Calculated properties

Rb8SiGeO8 (P1) was studied in r2SCAN, where its avg. distance from Ge to its 4 NNs equals 1.783 angstrom.

Within SevenNet-0+D3(BJ) (machine-learned potential), Ba4Zn3CdO4S4 (Cm) is found to have a modulus of rigidity (Hill average) of 20.77 GPa, an isotropic Young's modulus in the Voigt–Reuss–Hill (VRH) scheme of 55.62 GPa, an ω_max(Γ) of the simulation cell of 535.3 cm-1, an alloy formation enthalpy from the P63mc parent compounds BaCdOS and BaZnOS of 1.139 meV atom⁻¹, a Poisson's ratio ν_H in the Hill approximation of 0.339 and an aggregate compressional wave velocity V_P of 4.168 km s⁻¹.

Within HSE06, a neutral Ge-on-Cu antisite (site 3 of 4) in Cu9Zn2Ge (P4/mmm) (48-atom cell) is found to have a density of electronic states g(E) within roughly 0.4 eV on either side of the Fermi level of 0.215 states/eV per atom.

Ba3As2S8 (P-3m1) was studied in HSE06, where its median optical transition energy equals 7.338 eV.

Within SevenNet-l3i5 (machine-learned potential), a (100)-oriented surface of AgInGeO4 (I-4) (8.1 Å thick layer) is found to have a surface formation energy of 0.66 J m-2.

Within r2SCAN, a neutral vacant platinum site (4-fold site) in LaPt6Ge3Si (P-6m2) (33-atom host supercell) is found to have an average outward displacement of the defect's nearest neighbors of -0.149 angstrom and a maximum host-atom displacement of 0.245 angstrom.

A neutral N interstitial in Pd5CuIn2 (Pbam) (32-atom cell, from the pure elements) was studied in HSE06 (remark: doubtful: it includes the strain energy of another functional's geometry), where its E_f equals 3.05 eV.

A (11-20)-oriented surface of SrCa2Zn2Si2 (R-3m) (10.4 Å thick layer) was studied in PBEsol, where its surface formation energy equals 0.98 J m-2.

Within r2SCAN, the (10-10) surface of PtB (P-3m1) (8.0 Å film) (remark: doubtful) is found to have an electron work function of 5.36 eV.

A nitrogen substitutional on oxygen (next to 2 Mg) in MgAc2O4 (I4/mmm) (substitution level 1/20) was studied in HSE06, where its computed max. energy gap near E_F equals 2.305 eV, its computed ε(lowest unoccupied) − ε(highest occupied) equals 2.305 eV, its total magnetic moment per cell equals 1 Bohr magnetons and its maximum atom-resolved spin moment equals 0.668 Bohr magnetons.

The (11-20) surface of CdZn3Se3Te (P3m1) (6.2 Å film) was studied in r2SCAN, where its E_vac − E_VBM equals 5.87 eV.

Within r2SCAN, WSi3O8 (Immm) (remark: doubtful: the gap is so narrow that the bands may be inverted) is found to have a CBM effective mass of 2.16 m_e.

InGeS3 (C2/m) was studied in HISS, where its computed E_g^dir equals 2.090 eV.

Within r2SCAN, a phosphorus substitutional on oxygen (5-fold site) in Ca2ZrO4 (Pbam) (substitution level 1/16) is found to have a total magnetic moment per cell of 1 Bohr magnetons and a maximum atom-resolved spin moment of 0.507 Bohr magnetons.

Within HSE06, a strontium substitutional on lanthanum in orthorhombic LaTiO3 (Pnma) (substitution level 1/8) is found to have a density of electronic states g(E) within roughly 0.4 eV on either side of the Fermi level of 0.308 states/eV per atom.

A neutral hafnium-on-titanium antisite defect in Cr2TiHf2N5 (R-3m) (40-atom cell, μ_i = μ_i(pure element)) was studied in MACE-MPA-0 (machine-learned potential), where its E_f equals -0.03 eV.

A (100)-oriented surface of Zr4CoPt (I422) (13.0 Å thick layer) was studied in PET-OMat-S (machine-learned potential), where its surface formation energy equals 1.63 J m-2.

Within HISS, MgCu2Zn10 (P-1) is found to have a density of electronic states g(E) within roughly 0.4 eV on either side of the Fermi level of 0.261 states/eV per atom.

Within vdW-DF3-opt2, CaMgPH (P4/nmm) is found to have a computed band-gap energy of 1.14 eV.

W4AlSe8 (F-43m) was studied in PBEsol (remark: without LO-TO splitting), where its top zone-centre optical mode equals 359 cm-1.

A (11-20)-oriented surface of Li2UN2 (P-3m1) (3.4 Å thick layer) was studied in PBEsol, where its electron work function equals 2.60 eV.

Within vdW-DF-cx, a (001)-oriented surface of NbO2 (P2_1/c) (5.1 Å thick layer) (remark: doubtful: it includes the strain energy of another functional's geometry) is found to have a surface formation energy of 1.17 J m-2.

A neutral vacant nitrogen site (site 1 of 6) in Mg3Y2Si3N8 (Pm) (32-atom host supercell) was studied in r2SCAN, where its total magnetic moment per cell equals 1 Bohr magnetons and its maximum atom-resolved spin moment equals 0.053 Bohr magnetons.

SrAsH (P2_1/m) was studied in LDA (remark: doubtful: it includes the strain energy of another functional's geometry), where its formation energy from the elements equals -0.78 eV per atom.